DFT results

WZnMg$_2$N$_4$ (space group I$\bar{4}$2m) | DFT (r2SCAN) | formation energy per atom -0.8 eV atom⁻¹